DFT results

monoclinic Zr₃NiSi₃ (C2/m, No. 12) | r2SCAN | formation energy: -1.0 eV/atom
monoclinic EuCu₈Cd₃Ge₄Te₄Se₁₂ (Pm, No. 6) | r²SCAN+rVV10 | volume: 24 Å³/atom
monoclinic Be₃Ga₄Si₃B₂N₁₂ (Pc, No. 7) | HSE06 | calculated least direct gap: 5.87 eV | density: 4.59 g/cm³
ReAl2Si (P42/mnm) | r²SCAN+rVV10 | density: 6.33 g/cm³ | energy above competing phases: 193 meV/atom | cohesive energy: 5.28 eV/atom
tetragonal MgAlIO₆ (P4₂nm, No. 102) | r2SCAN | volume: 10 Å³/atom
Ba2Ti3O8 (Pmmn), (001) surface | r2SCAN | surface energy: 1.0 J/m2
ZnIn3V4O16 (P2/m) | r²SCAN+U | largest atomic moment: 0.10 μB | magnetisation: 0.04 T | size of the spin polarisation at Fermi level: 95 %
monoclinic Ta₂Nb₄SbS₇ (Pm, No. 6) | r2SCAN | shear modulus: 36 GPa | Young's modulus: 94 GPa